Calculated properties

We ran r2SCAN+U on NiO4SiZn (space group Cmcm, #63) and found that its number of 2p electrons per oxygen atom in filled states is 5.2 and its oxygen 2p band centre (filled states only, valence band top at zero) is -3.32 eV.
When Cd2K3O6Sb (space group C2/m, #12) is calculated with r2SCAN, the calculated lowest direct bandgap is 2.53 eV and the calculated energy gap including spin-orbit interaction is 2.36 eV.
We ran r2SCAN on Gd3GaO6 (space group Cmc21) and found that its first-order pressure coefficient of the electronic gap is 16.0 meV/GPa, its calculated ∂E_g/∂(ln V) is -2.30 eV, its calculated dE_g^dir/d ln V is -1.96 eV, its volume dependence of the magnetic moment, ∂ln m/∂ln V is 0.02 and its bulk modulus is 144 GPa.
We ran r2SCAN on BiHfMg (space group P4/nmm, #129) and found that its density of states at the Fermi energy including spin-orbit interaction is 0.28 per eV per atom.
When Au6Ti2Zn (space group C2/m, #12) is calculated with r2SCAN, the enthalpy of formation is -0.35 eV per atom.
We ran r2SCAN on Hf5Si3 (space group I4/mcm, #140) and found that its average partial charge on hafnium by Bader partitioning is 1.09 e and its average partial charge on silicon by Bader partitioning is -1.82 e.
When B6RuTb2 (space group Pbam, #55) is calculated with r2SCAN, the CIELAB lightness is 75, the colour parameter a* is -2, the colour coordinate b* is 2 and the C* (CIELAB color) is 3.
When Nb3VMn8 (space group P1) is calculated with r2SCAN, the magnetic moment is 0.00 μB/atom.
We ran r2SCAN+U shifted to the HSE06 gap on CdF6RbV (space group Imma, #74) and found that its RI (long-wavelength limit) is 1.51, its high-frequency relative permittivity is 2.27, its index of refraction at 589 nm is 1.52, its long-wavelength birefringence is 0.043, its refractive-index anisotropy at 589 nm is 0.045 and its V_d is 61.
When Ca5Au2 (space group C2/c) is calculated with r2SCAN, the PDOS(E_F) of calcium 3d orbitals per eV per atom of Ca is 0.60 and the PDOS(E_F) of gold 5d orbitals per eV per atom of Au is 0.036.
When Be13Ca (space group Fm-3c, #226) is calculated with r2SCAN, the Ca-site V_zz is 0.00 ×10²¹ V/m².
When AgAl2Se4 (space group I-4, #82) is calculated with HSE06, the largest magnitude of the magnetisation integrated over one Ag-centred atomic sphere is 0.15 μB and the largest magnitude of the magnetisation integrated over one Se-centred atomic sphere is 0.12 μB.
When PbCuF4 (space group I4/mcm) is calculated with r2SCAN+U, the Pb-site V_zz is 4.30 ×10²¹ V/m², the asymmetry parameter of the electric field gradient at Pb is 0.00, the Cu-site V_zz is -14.9 ×10²¹ V/m², the asymmetry parameter of the electric field gradient at Cu is 0.05, the abs(C_Q) for Cu is 79.4 MHz and the highest Cu NQR frequency is 39.7 MHz.
We ran r2SCAN+rVV10 on the Mössbauer signal from 119Sn nuclei in Cl9K3Mn2Sn (space group P-3m1, #164) and found that its isomer shift (IS) at the Sn site relative to CaSnO3 or SnO2 is 4.33 mm/s, its ΔE_Q(Sn) is 0.20 mm/s, its Sn-site V_zz is -2.36 ×10²¹ V/m² and its asymmetry parameter of the electric field gradient at Sn is 0.00.
We ran r2SCAN on La5OSi3 (space group P6_3/mcm, #193) and found that its number of 5d electrons per lanthanum atom in filled states is 1.9, its occupied La 5d band center relative to the Fermi level is -2.16 eV, its number of 4f electrons per lanthanum atom in filled states is 0.2, its occupied La 4f band center relative to the Fermi level is -1.64 eV, its number of 3p electrons per silicon atom in filled states is 3.0 and its occupied Si 3p band center relative to the Fermi level is -1.55 eV.
We ran r2SCAN on Al3Ca3Cu (space group C2/m, #12) and found that its N(E_F) is 0.64 per eV per atom.